Ba1 Cl2 F2 Sr1 (Imma) (under uniaxial strain of +1.5% in the [001] direction) was studied in PBE+D3, where its calculated VBM–CBM gap equals 5.64 eV. Cl6 Li1 Rb2 Rh1 (P-3m1) was studied in PBE, where its calculated VBM–CBM gap equals 1.71 eV. Within SevenNet-0 (machine-learned potential), Ge1 Si2 Sn1 (R3m) is found to have an E<sub>f</sub> of 0.08 eV atom⁻¹. Within PBE, Co4 Ge3 Si1 (R3) (+2% biaxial strain parallel to (0001)) is found to have a strain energy E<sub>s</sub> of 9.585 meV per atom and a mean in-plane stress σ<sub>∥</sub> (positive = tensile) of 6.023 GPa. Ni1 Pd1 Sn2 (Pmc2<sub>1</sub>) was studied in SevenNet-l3i5 (machine-learned potential), where its isotropic shear modulus μ (Hill approximation) equals 17.03 GPa, its modulus of elasticity (Hill average) equals 48.04 GPa, its Poisson's ratio from the Hill-averaged bulk and shear moduli equals 0.410, its speed of sound (longitudinal, polycrystalline) equals 3.511 km/s, its polycrystalline transverse sound velocity equals 1.372 km/s and its θ<sub>D</sub> from the mean sound velocity equals 175.2 K. Within MACE-MPA-0 (machine-learned potential), Ge1 Pt2 Si1 (Pmn2<sub>1</sub>) is found to have an isotropic shear modulus μ (Hill approximation) of 53.76 GPa and a modulus of elasticity (Hill average) of 145.9 GPa. Within r2SCAN, hcp Ag (-1.2% biaxial strain parallel to (0001)) (remark: doubtful) is found to have a strain energy E<sub>s</sub> of 3.002 meV per atom. Within HSE06@PBE, Cd2 O6 Si1 Sn1 (R3) (-2.4% biaxial strain parallel to (10-10)) is found to have a calculated minimum vertical band gap of 3.452 eV. Pd2Ag7Cu3Sn4 (Pm) was studied in PET-OMat-S (machine-learned potential), where its E<sub>f</sub> equals -0.07 eV atom⁻¹. Within r²SCAN+rVV10, MnFe6Pt (P4/mmm) (+1% uniaxial strain along [110]) is found to have a density of states within about 0.2 eV of the Fermi energy of 0.646 states/eV per atom, a spin polarisation of the electronic states near the Fermi level of -61.74 % and a maximum site-projected spin moment of 3.368 Bohr magnetons. Within PBE, a 2D form of Te2 W1 (-3% uniaxial strain along the shortest lattice vector) (remark: doubtful) is found to have an average electron effective mass of 0.47 m_e. Within r2SCAN, AgCoP2O7 (P21) is found to have a maximum site-projected spin moment of 2.920 Bohr magnetons.